crystal  method  remark  reaction enthalpy at 298 K [eV]
the reaction MoI4(g) + 2 CH3OH(g) → Mo(s) + 2 HCHO(g) + 4 HI(g)  CCSD(T) with measured sublimation enthalpies  -  1.97
reaction Pt(CH3)3Cp(g) + 2 SiH3Cl(g) → PtSi(s) + CpH(g) + SiCl2(g) + 3/2 C2H4(g) + 4 H2(g)  ωB97M(2) with measured sublimation enthalpies and rev-vdW-DF2's formation energy of the solid  the same calculation in ωB97M-V missed its lab check  0.03